Li4Tb3DyTe8 (R-3m, No. 166) | r²SCAN+rVV10 | energy of formation: -1.53 eV/atom
Ru2Rh4Pd (R-3m, No. 166) | DFT-r2SCAN | energy of formation: 0.02 eV/atom
NaLi3NiTeO6 (C2, No. 5) | r²SCAN+U | energy of formation: -1.81 eV/atom
Fe2SnCl6 (C2/m, No. 12) | r²SCAN+U | energy of formation: -1.16 eV/atom
BaMo3O10 (P2_1/c, No. 14) | DFT-r2SCAN | energy of formation: -2.36 eV/atom
NbTe2 (P-6m2, No. 187) | r²SCAN+rVV10 | energy of formation: -0.54 eV/atom
La2PdGa (Amm2, No. 38) | DFT-r2SCAN | energy of formation: -0.71 eV/atom
TiNi9Sn2 (P4/mmm, No. 123) | DFT-r2SCAN | energy of formation: -0.24 eV/atom
Cs3AcAs2O6 (P-3m1, No. 164) | DFT-r2SCAN | energy of formation: -2.16 eV/atom
C2H4N4O3S (P2_1/c, No. 14) | r²SCAN+rVV10 | energy of formation: -0.21 eV/atom
KNiFe(PO4)2 (P21/c) | r²SCAN+U | energy of formation: -2.24 eV/atom
RbHgInBr4 (C2/m, No. 12) | r²SCAN+rVV10 | energy of formation: -1.09 eV/atom
Co3Ga2 (P4/mmm) | DFT-r2SCAN | energy of formation: -0.13 eV/atom
ordered In4.5Ga0.5Bi (P4/mmm, No. 123) | DFT-r2SCAN | energy of formation: 0.05 eV/atom
VMn5Co6 (Cmmm, No. 65) | DFT-r2SCAN | energy of formation: -0.19 eV/atom
NiCu2 (Cmcm, No. 63) | DFT-r2SCAN | energy of formation: 0.05 eV/atom
CdIr2F12 (C2/c, No. 15) | DFT-r2SCAN | energy of formation: -1.83 eV/atom
BaRh4Se8 (C2/m, No. 12) | DFT-r2SCAN | energy of formation: -0.81 eV/atom
Cs2RbPuBr6 (P2_1/c, No. 14) | r²SCAN+U | energy of formation: -2.06 eV/atom
ZrO(SeO4) (C2/c, No. 15) | DFT-r2SCAN | energy of formation: -1.89 eV/atom
Rb2Cu3PdF12 (R-3m, No. 166) | r²SCAN+U | energy of formation: -2.10 eV/atom
Sr2NpO4 (Pbam, No. 55) | r²SCAN+U | energy of formation: -3.36 eV/atom
Cu3Co4ZrO12 (Immm, No. 71) | r²SCAN+U | energy of formation: -1.34 eV/atom
AgAu12Zn3 (P4/mmm, No. 123) | DFT-r2SCAN | energy of formation: -0.11 eV/atom
Ti2MnRh2CuAl2 (P-4m2, No. 115) | DFT-r2SCAN | energy of formation: -0.70 eV/atom
Rb2Ag2SrI6 (C2/m, No. 12) | r²SCAN+rVV10 | energy of formation: -1.19 eV/atom
Ca2MgRh2In3 (Cm, No. 8) | DFT-r2SCAN | energy of formation: -0.58 eV/atom
La2Cu4GaGe3 (P-4m2, No. 115) | DFT-r2SCAN | energy of formation: -0.57 eV/atom
La6RhIr (P-31c, No. 163) | DFT-r2SCAN | energy of formation: -0.45 eV/atom
SrThAs2 (R-3m, No. 166) | r²SCAN+rVV10 | energy of formation: -1.61 eV/atom
Ba4Np3S10 (I4/mmm, No. 139) | r²SCAN+rVV10 | energy of formation: -2.12 eV/atom
Pd3GaSn (P2_1/m, No. 11) | DFT-r2SCAN | energy of formation: -0.51 eV/atom